With r2SCAN+rVV10, we obtain for the (001) surface of Ag₂MgSnSe₄ (I4̄2m) (terminated by a half-occupied layer of Ag over 2 Se) a theoretical surface bandgap Eg of 0.44 eV. Calculations on a cadmium-on-sodium antisite defect in Na₆CdCl₈ (Fm3̄m) with r2SCAN with HSE06 band edges yield a number of unpaired electrons in the +1 charge state of 0.00, a number of unpaired electrons in the 0 charge state of 1 and a number of unpaired electrons in the -1 charge state of 0.00. With r2SCAN+rVV10, we obtain for the (0001) surface of Ca₃As₂ (P3̄m1) (terminated by Ca over As) an outward relaxation of surface Ca atoms relative to the slab center of -0.05 Å. With r2SCAN, we obtain for the (101) surface of CaPdAgGe₂ (I4̄m2) (terminated by Ag over Ge) an E_vac − EF of 4.64 eV.